With r²SCAN, we obtain for a neutral Cd-on-Zn antisite defect (Cd_Zn) in Cd2HgZnTe4 in Pmm2 (32-atom supercell) an average nearest-neighbor outward relaxation at the defect site of 0.152 Å and a largest displacement magnitude among host-lattice atoms of 0.157 Å.

Calculations on a neutral N-site vacancy (V_N) (site 4 of 4) in Al3N2P in Cm (36-atom supercell) with r²SCAN yield an average nearest-neighbor outward relaxation at the defect site of 0.186 Å and a largest displacement magnitude among host-lattice atoms of 0.800 Å.

Calculations on a neutral Co-on-Se antisite in CoSeBr in Pmmn (24-atom cell) with r2SCAN+rVV10 yield an average nearest-neighbor outward relaxation at the defect site of 0.083 Å and a largest displacement magnitude among host-lattice atoms of 0.226 Å.

Calculations on a neutral Mo-site vacancy (V_Mo) in Nb2MoRu9 in P4/mmm (48-atom supercell) with r²SCAN yield an average nearest-neighbor outward relaxation at the defect site of -0.074 Å and a largest displacement magnitude among host-lattice atoms of 0.095 Å.

With r²SCAN, we obtain for a neutral In-site vacancy (V_In) (site 2 of 5) in In5NP4 in Cm (30-atom supercell) an average nearest-neighbor outward relaxation at the defect site of -0.261 Å and a largest displacement magnitude among host-lattice atoms of 0.276 Å.

With r²SCAN, we obtain for a neutral N vacancy (site 4 of 7) in InGa2Al4N7 in R3m (42-atom cell) an average nearest-neighbor outward relaxation at the defect site of 0.007 Å and a largest displacement magnitude among host-lattice atoms of 0.138 Å.

Calculations on a neutral Fe-on-Pt antisite in Fe2Co2Pt in R3m (35-atom cell) with r²SCAN yield an average nearest-neighbor outward relaxation at the defect site of -0.018 Å and a largest displacement magnitude among host-lattice atoms of 0.041 Å.

Calculations on a neutral Ge-on-Te antisite in Ba4GeTeI2 in P2/m (32-atom cell) with r²SCAN yield an average nearest-neighbor outward relaxation at the defect site of -0.162 Å and a largest displacement magnitude among host-lattice atoms of 0.216 Å.

Calculations on a neutral Rb-on-Cs antisite in Cs2RbGaF6 in Fm-3m (40-atom cell) with r²SCAN yield an average nearest-neighbor outward relaxation at the defect site of -0.035 Å and a largest displacement magnitude among host-lattice atoms of 0.037 Å.

Calculations on a neutral Co-site vacancy (V_Co) in Fe3Co in Cmmm (32-atom supercell) with r²SCAN yield an average nearest-neighbor outward relaxation at the defect site of -0.086 Å and a largest displacement magnitude among host-lattice atoms of 0.090 Å.

With r²SCAN, we obtain for a neutral Bi-site vacancy (V_Bi) in Sc2Zr2BiAs in I4mm (30-atom supercell) an average nearest-neighbor outward relaxation at the defect site of -0.092 Å and a largest displacement magnitude among host-lattice atoms of 0.180 Å.

Calculations on a neutral Ge-site vacancy (V_Ge) (site 3 of 3) in Ge3Si2 in C2/c (50-atom supercell) with r²SCAN yield an average nearest-neighbor outward relaxation at the defect site of -0.253 Å and a largest displacement magnitude among host-lattice atoms of 0.345 Å.